Calculated properties

When cesium calcium chloride [P63/mmc] is calculated with DFT-r2SCAN, the average volume per atom is 33.0 Å3/atom.